Q: What does r2SCAN+rVV10 give for the band of the rock of CH3 bonded to C (mixed with the rock of CH3 bonded to N; C-C stretch of CH3 bonded to C; the higher in wavenumber of 2 such; 4 modes per cell) at the reacting site after the step O-H* + Hf(NEtMe)4 → O-Hf(NEtMe)3* + HNEtMe on Ge(100)-(2×1):H,OH (one of each per dimer, OH at the same end of every dimer in a row) (1.3 nm² per periodic cell) (remark: not checked against measurements; the product may have lower forms)?
A: The infrared intensity per cell for polarization perpendicular to the surface is 13 km/mol.

Q: What does r2SCAN-D4//ωB97X-D3(BJ) give for the gas-phase dissociation Ru(CO)3(NCMe) → Ru(CO)2(NCMe) + CO (NCMe: acetonitrile) (remark: not checked against measurements)?
A: The BDE(0 K) is 1.53 eV.

Task: estimate the LAK on r2SCAN geometries result for a Ga atom (bonded to 5 O; 3.59 Å from the defect) at an O vacancy holding one H (charge -1; as H on metal; the missing O was bonded to 1 In, 1 Ga and 1 Zn; nearest metals Ga at 1.7 Å, Zn at 1.7 Å, In at 2.4 Å, Ga at 2.6 Å and In at 2.9 Å) in amorphous InGaZnO4 (remark: such values missed their lab check; a learned potential made the glass; it may ionize in a larger cell; metals trap two of the electrons, and in HSE06 such forms are almost never as stable as charge +1; the sign means little, as η is near 1).
Answer: ⁷¹Ga QCC (C_Q) -10.9 MHz

Q: What does ωB97X-D3(BJ) give for the encounter complex of RuH2(PF3)3 and SiH2Cl2 en route to the oxidative-addition product RuH3(SiHCl2)(PF3)3 in the gas phase (2S+1 = 1)?
A: The scissile Si–H bond distance is 1.47 angstrom, the Si-H MBO (bond broken on reaction) is 0.95, the r_Ru–Si (bond formed during the reaction) is 3.35 angstrom, the Mayer bond order for the ruthenium–silicon bond established in the course of the reaction is 0.07, the r_Ru–H (bond formed during the reaction) is 3.50 angstrom and the Mayer bond order for the ruthenium–hydrogen bond established in the course of the reaction is 0.00.

Task: estimate the r2SCAN molecular dynamics result for the recoil ejection of HfCl from the surface of a-HfO2 carrying 6.7 OH nm⁻², 0.8 nm⁻² of which were then replaced by Cl (single trajectory, recoil energy 14.72 eV, whole HfCl group kicked along the outward surface normal, 6 Hf–O bonds to the surface, group's Hf atom 2.19 Å below the topmost atom, 1.19 nm² cell, 0 K) (remark: may be off, as the trajectory didn't conserve energy well; a learned potential made the glass).
Answer: potential energy change at 148.58 fs 8.31 eV, potential energy change at 185.18 fs 9.46 eV, potential energy change at 217.18 fs 9.61 eV, potential energy change at 251.39 fs 9.81 eV and potential energy change at 287.3 fs 10.40 eV

Task: estimate the r2SCAN+rVV10 result for a top Zr atom (originally bonded to 6 F; already out on the surface, 6.4 Å from its lattice site) carrying 3 OH (the surface has 3 F fewer) on fluorinated monoclinic ZrO2(-111) surface at a F coverage of 18.0 nm⁻² (after surface restructuring, in a cell of 1.33 nm²) (remark: a state may be metastable; includes a rearrangement of the surface; the surface has many rebuilt forms, and lower ones may exist; the surface is metastable, as it has a lower form).
Answer: Bader net atomic charge (NAC) of Zr 2.79 e, summed ligand Bader charge -1.92 e, Zr atom outward displacement -2.73 angstrom, shortest bond length between the Zr atom and the surface 2.05 angstrom and remaining back-bond count of the Zr atom to the surface 4

Q: What does r2SCAN-D4/SMD//B3LYP-D4 give for the wet-etch step in which aqueous F⁻ breaks the Si-O bond of the SiGe cluster model Si(GeH3)3-OH (explicit solvation by 3 further H2O, 1 mol dm⁻³ etchant, by an associative mechanism) (remark: this method missed its lab check)?
A: The reactant-complex free energy at 25 °C, referenced to the free reactants is 12.3 kJ/mol, the Gibbs free energy of the first transition state (Si-F bond formation) relative to the separated reactants at 25 °C is 43.0 kJ/mol, the G(adduct intermediate) − G(separated reactants) at 25 °C is 29.0 kJ/mol, the Gibbs free energy of TS2 (Si–O bond cleavage with 2 H transfers) relative to the separated reactants at 25 °C is 78.5 kJ/mol and the Gibbs energy ΔG of the post-reactive complex relative to the reactants at infinite separation (25 °C) is 77.0 kJ/mol.

Task: estimate the binary-encounter-Bethe (BEB) theory on G0W0 levels//ωB97X-D3(BJ) result for gaseous Hf(OMe)4(NCMe) (name: (acetonitrile)tetramethoxohafnium) (remark: not checked against measurements).
Answer: Maxwellian electron-impact ionization rate coefficient at Te = 2 eV 8.7e-16 m³/s, Maxwellian electron-impact ionization rate coefficient at Te = 3 eV 6.6e-15 m³/s, Maxwellian electron-impact ionization rate coefficient at Te = 5 eV 4.2e-14 m³/s and Maxwellian electron-impact ionization rate coefficient at Te = 10 eV 2.1e-13 m³/s

Task: estimate the HSE06//r2SCAN+rVV10 result for the reaction HF(g) → F(surface) + 1/2 H2(g) on hexagonal 4H-SiC(11-20), initially bare, with F adsorbed at 1.9 per nm² (1.07 nm² slab cell) (remark: r2SCAN+rVV10 missed its lab check on metals).
Answer: integral reaction energy at this coverage, averaged from zero coverage -1.62 eV

Task: estimate the r2SCAN meta-GGA result for an O atom (bonded to 1 In and 3 Zn; 3.46 Å from the defect) at interstitial H (charge +1; as a hydroxyl; nearest metals Zn at 2.3 Å, Zn at 2.4 Å, Zn at 2.8 Å, Zn at 2.8 Å and Zn at 2.8 Å) in amorphous In-Zn-O with In:Zn = 1:5 (remark: not checked against measurements; a learned potential made the glass; without the cell's charged background, about 0.2 eV higher per unit of positive charge; with the core hole its sign may differ).
Answer: initial-state ΔBE(O 1s) vs. the O mean in the defect-free film 0.56 eV and initial-state ΔBE(O 1s) vs. the same atom without the defect 0.24 eV

Task: estimate the rev-vdW-DF2//r2SCAN+rVV10 result for the reaction O-InMe2* + H2O → O-InMe(OH)* + CH4 (co-reactant's ligand exchange; following O-H* + InMe3 → O-InMe2* + CH4; the grafted In is bonded to one O and one OH of the surface) on hydroxylated α-Al2O3(0001) slab carrying 15.3 bridging OH groups per square nanometre (A_cell = 1.37 nm²) (remark: r2SCAN+rVV10 missed its lab check on barriers).
Answer: reaction barrier with respect to the adsorbed initial state 0.99 eV, energy of the activated complex with the isolated reactants taken as zero 0.30 eV and backward activation energy from the adsorbed product complex 1.25 eV

Task: estimate the RPBE//r2SCAN+rVV10 result for the reaction SnH4(g) + H* → SnH3* + H2(g) (exchange with a surface group; the molecule's Sn atom gives one of its own H atoms to the leaving group, and takes the surface's) at a surface Si atom on H-terminated Si(111) (A_cell = 1.15 nm²) (remark: not checked against measurements).
Answer: E_ads before reaction (negative = bound) 0.09 eV, reaction energy after byproduct desorption, relative to the separated reactants -0.19 eV, E(adsorbed products before desorption) − E(separated reactants) -0.19 eV and desorption energy of the gaseous byproduct 0.00 eV

Task: estimate the LAK + Landauer transport result for Sn at the Σ3(112)[1-10] symmetric tilt GB in fcc Ir (substitutional at Ir site, 5.52 solute atoms/nm²) (remark: the same calculation in r2SCAN missed its lab check on pure metals' clean boundaries; may not be converged).
Answer: added area-specific resistance vs. the undoped boundary 0.317 fΩ m², RA product 0.920 fΩ m², average reflection probability R 64.4 % and areal Landauer conductance 0.7001 ×10¹⁵ S/m²

Q: What does rev-vdW-DF2 give for the band of the Si-O stretch of OH bonded to Si (mixed with the motion of the slab's own bonds; the higher in wavenumber of 2 such; 2 modes per cell) at the reacting site after the step Ru(chd)(CO)3 → Ru(chd)(CO)2* + CO (chd = 1,3-cyclohexadiene) on hydroxylated (101) face of α-cristobalite SiO2 with 4.9 OH nm⁻² present as single silanols (1.6 nm² per periodic cell) (remark: the product may have lower forms)?
A: The bond length averaged over the stretching bonds is 1.633 angstrom.

Q: What does PBEsol ΔSCF on r2SCAN+rVV10 geometries give for a Si atom (bonded to C and 3 Cl) of intact adsorbed SiMeCl3 on bare Mo(110) (coverage 0.89 per nm²) (remark: not checked against measurements; at best metastable, as a reacted form is lower)?
A: The core-level Si 2p3/2 binding-energy shift (relative to Si bonded to C and 3 Cl in gaseous SiMeCl3, after adding the adsorbate-free surface's work function) is -1.52 eV.

Q: What does DFT-LDA give for polar orthorhombic (Pca21) HfO2 with Sr on 6.25% of the cation sites and Nb on 12.5% of the cation sites (stress-free, one quasi-random Hf26Nb4Sr2O64 cell) (remark: not checked against measurements)?
A: The BH is 220 GPa and the polycrystalline shear modulus in the Hill approximation is 105 GPa.

Q: What does LAK ΔSCF on r2SCAN geometries give for an O atom (neighbours Zn at 1.90 Å (which has 4 O), Zn at 1.99 Å (5 O), In at 2.03 Å (4 O); 3.15 Å from the defect) at an O vacancy holding one H (charge +1; as H on metal; the missing O was bonded to 1 In and 2 Zn; nearest metals Zn at 1.8 Å, Zn at 1.9 Å, In at 2.4 Å, In at 3.4 Å and Zn at 3.5 Å) in amorphous In-Zn-O with In:Zn = 1:1 (remark: not checked against measurements; a learned potential made the glass; without the cell's charged background, about 0.2 eV higher per unit of positive charge)?
A: The O 1s binding energy relative to the average for oxygen in the defect-free film is -0.07 eV.

Task: estimate the rev-vdW-DF2 result for the reaction CH3OH* → CH3* + OH* on Al-terminated D023-ZrAl3(110) (remark: a lower path, on which other bonds change too, may exist).
Answer: C-O bond length in the transition state (breaking bond) 2.15 angstrom, ν_imag of the transition state (magnitude, slab frozen) 400 cm-1, net adsorbate charge at the transition state from Bader analysis -0.62 e and ZPE correction to the forward barrier -0.14 eV

Task: estimate the B2GP-PLYP-D3(BJ)//ωB97X-D3(BJ) result for the gas-phase dissociative ionization e⁻ + Mg(SiMe3)Cl → MgCl⁺ + SiMe3 + 2 e⁻ (remark: not checked against measurements).
Answer: 0 K thermochemical limit for the reaction 10.14 eV

Task: estimate the TASK on r2SCAN geometries result for bulk ZnTe (F-43m) in which Cu substitutes for 6.25% of the Zn (N_Cu = 1.1×10²¹ cm⁻³) (periodic dopant array, charge state q = 0, cell fixed to the undoped r2SCAN+rVV10 lattice, no SOC) (remark: the same calculation in HSE06 missed its lab check).
Answer: absorption-edge blueshift 0.227 eV

Task: estimate the LC-ωPBE-D3(BJ)/SMD//B3LYP-D4 with no outer waters result for the cathodic half-reaction [AsO2(HPO4)(OH)]²⁻ + 2 H⁺ + 2 e⁻ → [As(PO4)(OH)2]²⁻ + H2O in aqueous medium (ligand, in any protonation state: phosphate) (remark: the same calculation in ωB97M-V/SMD missed its lab check; the method's mean absolute error on like measurements is 0.44 V).
Answer: E° vs SHE 0.44 V

Task: estimate the rev-vdW-DF2 result for the elementary step RuO(OH)* → RuO* + OH* on RuAl(110) with mixed Al/Ru termination (remark: this method puts whole depositions too far uphill).
Answer: reaction energy relative to isolated adsorbed species, without coadsorbate interactions 0.26 eV

Task: estimate the r2SCAN meta-GGA result for the perfect 0° (screw) dislocation in AlAs [F-43m, no. 216] (Burgers vector 1/2⟨110⟩, line along ⟨110⟩, core structure: glide set, reconstructed with a double period, dipole array with cores 20 Å apart) (remark: not checked against measurements).
Answer: most acute bond angle at the dislocation core 91 °, maximum bond angle at the dislocation core 127 °, (ΔV/V_bulk)_min of the atomic Voronoi cells at the core -3.9 % and most positive relative deviation of a core atom's Voronoi cell volume from its bulk value 7.7 %

Task: estimate the r2SCAN on r2SCAN+rVV10 geometries result for a free-standing (-201) film of 4 cation layers cut from β (C2/m) Ga2O3 (indexed on a 12.2 × 3.0 × 5.8 Å cell, bare) (remark: not checked against measurements).
Answer: surface energy σ (mean of both faces) 1.10 J m⁻²

Task: estimate the HSE06-D3(BJ)//r2SCAN+rVV10 result for the reaction N-H* + Ta(NtBu)(NEt2)3 → N-Ta(NHtBu)(NEt2)3* (addition across a double bond) on β-Si3N4(0001) slab with 6.0 NH2 and 6.0 NH surface sites per nm² (A_cell = 1.50 nm²).
Answer: calculated energy gap of the unreacted thin slab including surface states 4.14 eV, ε_HOMO of the starting slab relative to the vacuum level -4.86 eV, E_LUMO − E_vac of the slab before reaction -0.73 eV, calculated E_LUMO − E_HOMO of the thin slab in the TS configuration (surface states counted) 3.27 eV and calculated HOMO–LUMO gap of the thin slab with adsorbed reaction products (including surface states) 3.93 eV

Task: estimate the rev-vdW-DF2 result for the reaction CH2N* → HCN* + H* on Sc/Si-terminated ScSi(010) (axes c < a < b).
Answer: C-H bond length in the transition state (breaking bond) 1.60 angstrom, ν_imag of the transition state (magnitude, slab frozen) 807 cm-1, net adsorbate charge at the transition state from Bader analysis -1.34 e and ZPE correction to the forward barrier -0.16 eV

Q: What does optB86b-vdW on r2SCAN geometries give for rhenium diffusing by the vacancy mechanism in RuSi [Pm-3m, no. 221] (Ru-site substitutional–vacancy pair, vacancy also on the Ru site) (remark: not checked against measurements; activation energies built on it missed their lab check)?
A: The 3D migration barrier is 4.16 eV and the highest saddle-point energy for solute jumps, relative to the most stable solute–vacancy pair is 4.16 eV.

Q: What does r2SCAN on HSE06 geometries give for ruthenium at the titanium position in rutile TiO2 [P42/mnm, no. 136] (charge 0, spin 1, about D2h symmetry, nucleus: O with 3 Ti at 1.91 to 1.99 Å, 5.39 Å from the atom with the most spin, mean of 4 alike) (remark: the sign means little, as η is near 1)?
A: The quadrupolar coupling constant χ of oxygen-17 is 1.38 MHz.

Q: What does r2SCAN on HSE06 geometries give for tungsten at the gallium position in wurtzite GaN [P63mc, no. 186] (charge +1, spin 1, about C3v symmetry, nucleus: Ga with 4 N at 1.93 to 1.98 Å, 3.24 Å from the atom with the most spin, mean of 6 alike)?
A: The nuclear quadrupole coupling constant (NQCC) of gallium-69 is 13.3 MHz and the ∫(ρ↑ − ρ↓) dV over the atom's Voronoi cell is 0.016 electrons.

Task: estimate the harmonic transition-state theory on rev-vdW-DF2 result for the reaction TiI* → Ti* + I* on Al-terminated γ-TiAl(110) precovered with 17.5 Al per nm² (1.37 nm² cell) (remark: this method missed its lab check on clean surfaces' barriers).
Answer: log10 of the forward rate constant in s⁻¹ at 200 °C 2.4, log10 of the forward rate constant in s⁻¹ at 300 °C 4.1, log10 of the forward rate constant in s⁻¹ at 400 °C 5.3 and 300 °C reverse rate constant per site at unit coverages, log10(k/s⁻¹) 9.8

Q: What does HSE06 hybrid DFT give for Ta on Zr's site in ZrSiO4 [I41/amd] (remark: spin-orbit coupling matters here, and is left out; less sure for a partly filled d or f shell; the carriers may be the host's own; a charge may not be stable; the host's gap may be too narrow; this method missed its lab check)?
A: The transition level ε(-1/0) measured from the VBM is 6.31 eV and the transition level ε(-1/0) measured down from the CBM is 0.15 eV.

Q: What does RPBE on r2SCAN geometries give for iron at the tantalum position in Ta2C [P-3m1, no. 164] (remark: not checked against measurements)?
A: The Fe impurity formation energy, referenced to bulk Fe and bulk Ta is 2.21 eV.